At the HSE06 ΔSCF on r2SCAN+rVV10 geometries level, a Hf atom (bonded to 4 N, and to O of the surface) of intact adsorbed Hf(NMe2)4 on bare bixbyite In2O3(111) (coverage 0.56 per nm²) (remark: its lab check passed, but had no case like this; its calibration, in a metal, may not carry over; less sure for a transition metal in a compound) shows a binding energy E_b of the hafnium 4f7/2 level with respect to the vacuum level of the surface without adsorbates (calibrated to one measured line) of 20.93 eV.
At the rev-vdW-DF2 level, substitutional Sc at the Ni site 1.7 Å below the Ni/Si-terminated NiSi(111) surface (lattice parameters b < a < c, Sc moves off the lattice site on relaxation) (remark: this method missed its lab check on pure metals; a host atom moved far off its site; metastable, as a structure with a displaced host atom lies lower; reference state: metastable, as a structure with a displaced host atom lies lower) shows a segregation energy relative to the equivalent site 4.0 Å below the surface (negative if this site is favored) of -1.25 eV.
According to HSE06 on r2SCAN geometries, an H atom (of a hydroxyl; nearest O at 0.981 and 1.83 Å; its O has Ga at 1.94 Å (which has 5 O), Zn at 2.04 Å (6 O)) at interstitial H (charge -1; as a hydroxyl; nearest metals Ga at 2.4 Å, Zn at 2.6 Å, In at 2.8 Å, Ga at 3.0 Å and Ga at 3.1 Å) in amorphous mixed oxide of indium, gallium and zinc in the atomic proportions 2:3:1 (remark: such values missed their lab check, which had only other elements; a learned potential made the glass; metals trap two of the electrons, and in HSE06 such forms are almost never as stable as charge +1; includes a lasting rearrangement of the glass) has a ²H QCC (C_Q) of 0.242 MHz and an asymmetry parameter η of the electric field gradient tensor of 0.05.
At the HSE06 on r2SCAN geometries level, a metal with a share of the trapped electrons at an O vacancy holding one H (charge -1; with two electrons trapped on metals) in amorphous In-Ga-Zn oxide (In:Ga:Zn = 2:1:2) (remark: such values missed their lab check; a learned potential made the glass; most sites may ionize in a larger cell; some sites include a lasting rearrangement of the glass; most sites are probably less stable than at charge +1) shows an absolute ⁶⁷Zn C_Q (mean of 5 sites where that metal is Zn) of 26.0 MHz, an unsigned ⁶⁷Zn QCC (C_Q), min. over 5 Zn sites of 14.1 MHz, a maximum magnitude of the ⁶⁷Zn quadrupolar coupling constant C_Q over 5 sites where that atom is Zn of 36.2 MHz and a spread (1 s.d.) in the absolute value of the nuclear quadrupole coupling constant C_Q of ⁶⁷Zn among 5 sites where the atom is zinc of 9.5 MHz.
According to ωB97M-V//ωB97X-D3(BJ), the gas-phase dissociative ionization e⁻ + YH(tBu)2 → YH(tBu)⁺ + tBu + 2 e⁻ (remark: not checked against measurements) has a minimum energy thermochemically required for the reaction at 0 K of 7.89 eV.
According to r2SCAN meta-GGA, F-43m BP with [S_P] = 1.3×10²¹ cm⁻³ (3.12% of P sites) (periodic charge-neutral doping, pristine r2SCAN lattice constants, SOC not included) (remark: the same calculation in HSE06 missed its lab check) has a calculated carrier-induced bandgap shift at matched electron density (undoped host, uniform neutralising background) of -0.010 eV, a m*_opt (undoped host + jellium, same electron concentration) of 0.413 m0 and an unscreened plasma frequency of the undoped host with the same number of electrons in a jellium background of 2.11 eV.
According to DFT (PBEsol), interstitial Mn (Mn(i)) diffusion in theta-aluminum(III) oxide (path: the lowest for long-range travel along one line, charge +2) (remark: the supercell may bias an open shell's anisotropy; not checked against measurements) has a lowest principal value of the elastic dipole difference, saddle point minus orientation-averaged ground state (positive = expansive) of -4.0 eV, a ΔP_2 (ΔP_1 ≤ ΔP_2 ≤ ΔP_3), principal values of the saddle-point elastic dipole minus the orientation-averaged ground-state dipole, positive = expansive of 1.8 eV and a largest principal value of the saddle-point elastic dipole tensor relative to the orientationally averaged ground-state dipole tensor (positive for lattice expansion) of 6.5 eV.
At the HSE06 hybrid DFT level, C(W) in 2H-tungsten(IV) selenide shows a lowest stable defect charge state of -2 e.
According to rev-vdW-DF2, an ordered monolayer of the phosphonic acid C18H39O3P (R-PO(OH)2 → RPO3* + H2, R = octadecyl) on clean aluminum (111) surface (packing density 4.84 molecules/nm², 1 per supercell) (remark: not checked against measurements; a thicker slab binds a little more weakly; the molecules pull a cation off the surface, and may etch it) has a reaction energy per molecule relative to the uncoated surface and gas-phase molecules (negative = favorable) of -5.25 eV and an area-normalised energy of reaction between the uncoated substrate and the vapour (negative when exothermic) of -25.4 eV/nm².
At the RPBE//r2SCAN+rVV10 level, the reaction O(surface) + 2 HCl(g) → 2 Cl(surface) + H2O(g) on initially bare rutile GeO2(110), after replacing 1.9 O per nm² by 2 Cl each (1.07 nm² cell) (remark: not checked against measurements; sensitive to the slab's thickness) shows an average ΔE of reaction over the coverage range from zero to the present coverage of -0.42 eV and a mean differential reaction energy over the coverage step from 0.9 per nm² to this coverage of -0.40 eV.
According to HSE06 on r2SCAN+rVV10 geometries, Pbcn-phase Hf0.5Zr0.5O2 with Sr and Nb substituting 6.25% and 12.5% of the cations, respectively (fully relaxed, single Hf13Zr13Nb4Sr2O64 SQS) (remark: not checked against measurements) has a relative energy with respect to the ferroelectric Pca2_1 phase of -1.1 meV per formula unit.
According to r2SCAN with HSE06 band edges, Nb(Li) in LiNbO3-type lithium metatantalate (under the most favourable growth conditions for the dopant, Δμ_Nb = -0.27 eV and Δμ_Li = -1.76 eV relative to the elemental phases) (remark: not checked against measurements) has a formation energy in the +3 charge state with the Fermi level at the valence band maximum of -11.01 eV, a formation energy in the +2 charge state with the Fermi level at the valence band maximum of -6.80 eV, a formation energy in the +1 charge state with the Fermi level at the valence band maximum of -2.49 eV, a formation energy in the 0 charge state with the Fermi level at the valence band maximum of 1.97 eV, a formation energy in the -1 charge state with the Fermi level at the valence band maximum of 6.68 eV and a formation energy in the -2 charge state with the Fermi level at the valence band maximum of 11.40 eV.
At the HSE06-D3(BJ)//r2SCAN+rVV10 level, the etch step (*NH)2(*O)Si(OH) + HF(g) + HF(g) → (*NH)2SiF(OH) + *OH + HF(g) (HF breaking the Si-O back bond, with a second HF as the proton's relay) on amorphous Si2N2O with 1.7 NH2, 3.4 OH and 3.4 NH per nm² (at the Si that starts bonded to O at 1.62, O at 1.66, N at 1.70 and N at 1.73 Å, whose 1.66 Å bond breaks, 1.18 nm² cell) (remark: r2SCAN+rVV10 missed its lab check on barriers; a higher saddle may lie on the way; a lower path may exist; its edge-sharing tetrahedra may be unusually reactive; one patch of a glass that a learned potential made; one site of one small amorphous model; the surface is metastable, as it has a lower form) shows a reaction barrier measured from the adsorbed initial state of 2.81 eV, an E(TS) − E(separated reactants) of 1.20 eV and an activation energy of the reverse reaction starting from the adsorbed products of 2.18 eV.
At the r2SCAN meta-GGA level, fcc Au symmetric tilt Σ5 (210)/[001] GB with N solute (Γ = 1/0.76 atoms/nm²) (remark: this method missed its lab check) shows a segregation energy at the most stable site, relative to an interstitial site in bulk Au (negative = favorable segregation) of -0.59 eV.
At the r2SCAN meta-GGA level, the Ga(Si)-Se(Si) associate in c-elemental silicon (total magnetic moment 0 μB for q = +1 and 1 μB for q = 0) (remark: depends on the cell's size; this method missed its lab check) shows a donor level (+/0) above E_v of 0.62 eV and a donor level (+/0) below E_c of 0.15 eV.
At the ωB97M-V//ωB97X-D3(BJ) level, the pre-reaction complex of the gas-phase protolysis Mo(CH3O)2Cl3 + CH3OH → Mo(CH3O)3Cl2 + HCl (total electron spin 1/2) (remark: not checked against measurements) shows a relative enthalpy at 298 K (vs. separated reactants) of -86.0 kJ mol⁻¹.
At the HSE06 hybrid DFT level, freestanding 2H-WS2 (monolayer, 2% biaxial tensile strain) with one adsorbed Ti atom (remark: such sites, shapes and spins missed their lab check) shows a total spin magnetization for charge state +2 of 2 Bohr magnetons, a d_NN(Ti–S), q = +2 of 2.44 Å, a z(Ti) − z(outer atomic plane), charge state q = +2 of 1.53 Å, a Bader net charge on titanium in charge state +2 of 1.43 e, a total spin magnetization for charge state +1 of 3 Bohr magnetons and a d_NN(Ti–S), q = +1 of 2.48 Å.
At the DD-PBE0 on HSE06 geometries level, the Li(Mg)-Li(Mg) associate in periclase (magnesium monoxide) (charge 0, spin 1, about D2h symmetry, nucleus: O with 5 Mg at 2.07 to 2.10 Å and 1 Li at 2.12 Å, 3.04 Å from the atom with the most spin, mean of 4 alike) (remark: HSE06, which gave the structure, may spread the hole too far) shows an isotropic hyperfine interaction with the oxygen-17 nucleus of -2.84 MHz, a ¹⁷O anisotropic hfi parameter (A∥ − a)/2 of -2.92 MHz, a quadrupolar coupling constant χ of oxygen-17 of -0.66 MHz and a net spin within the atom's Voronoi cell of 0.038 electrons.
At the rev-vdW-DF2 level, outward diffusion of O at the Si/Ti-terminated Ti5Si3(0001) surface (the most weakly bound atom of an adsorbed layer of 10.4 O atoms/nm² (5 per cell), with the others left on the surface, from its most stable site 2.15 to 4.3 Å deep to that up to 2.15 Å deep) (remark: not checked against measurements) shows an overall barrier height excluding zero-point energy of 2.69 eV, a ΔZPE‡ of -0.01 eV and a preexponential factor A at 300 °C of 5.7e+12 s⁻¹.
At the r2SCAN on r2SCAN+rVV10 geometries level, a surface O atom (bonded to 3 Zn, and to B of the adsorbate; 0.1 Å above the adsorbate-free surface's top heavy atom) beside reacted BCl3 (split into BCl2 (on O and Zn) and Cl (on Zn)) on clean wurtzite ZnO(10-10) (0.75 nm⁻² coverage) (remark: other products may be lower) shows a net Bader charge of the oxygen atom in the ground state of -1.49 e and a Q_Bader of O (final state, incl. core-hole charge) of -0.91 e.
At the transition-state theory with Eckart tunneling on ωB97M-V//ωB97X-D3(BJ) level, the protonolysis reaction In(CH3)(NH2)2(g) + NH3(g) → In(NH2)3(g) + CH4(g) (remark: this method missed its lab check on rates) shows a log10 of the per-collision reaction probability at 100 °C in the high-pressure limit of -18.5, a log10 of the per-collision reaction probability at 200 °C in the high-pressure limit of -15.7, a log10 of the per-collision reaction probability at 300 °C in the high-pressure limit of -13.8 and a log10 of the per-collision reaction probability at 400 °C in the high-pressure limit of -12.4.
According to LC-ωPBE-D3(BJ)/SMD//B3LYP-D4, the aqueous cleavage of the Ge-H bond of Ge(GeH3)3-H (a cluster model of germanium) by acid hydrolysis with H3O⁺ (3 additional explicit water molecules, 1 M etchant, direct pathway without adduct formation) (remark: this method missed its lab check; the change with temperature is unreliable; ωB97M-V's barriers for Ge and SiGe are far above those from measured etch rates) has a base-10 logarithm of the per-bond Eyring rate in s⁻¹ at 80 °C and an etchant concentration of 1 mol L⁻¹ of -10.8 and a base-10 logarithm of the per-bond Eyring rate in s⁻¹ at 160 °C and an etchant concentration of 1 mol L⁻¹ of -8.0.
According to r2SCAN molecular dynamics, the recoil ejection of RuO from the surface of initially bare Ru(10-10), then modified (added O: 13.1 per nm²) (kick along the outward normal to the group RuO as a whole with ligands that it shared with its neighbours, which has 8 Ru-Ru, 2 Ru-O and 2 O-Ru bonds to the surface and whose Ru lies 1.59 Å below the highest atom, 0.92 nm² cell at 0 K, one trajectory after a recoil of 10.74 eV) has an upward displacement of the RuO after 13.91 fs of 0.560 Å, an upward displacement of the RuO after 27.79 fs of 1.06 Å, an upward displacement of the RuO after 42.79 fs of 1.55 Å, an upward displacement of the RuO after 59.58 fs of 2.05 Å, an upward displacement of the RuO after 80.44 fs of 2.55 Å and an upward displacement of the RuO after 107.44 fs of 3.02 Å.
At the r2SCAN meta-GGA level, an H atom (neighbours Ga at 1.56 Å (which has 3 O); nearest O at 2.35 and 2.59 Å) at interstitial H (charge -1; as H on metal; nearest metals Ga at 1.6 Å, Ga at 2.6 Å, Ga at 2.7 Å, Ga at 2.8 Å and Zn at 2.9 Å) in amorphous Ga-Zn mixed oxide with a molar Ga-to-Zn ratio of 5:1 (remark: such values missed their lab check, which had only other elements; a learned potential made the glass; usually not the lowest form at this charge) shows a ²H QCC (C_Q) of 0.071 MHz and an asymmetry parameter η of the electric field gradient tensor of 0.06.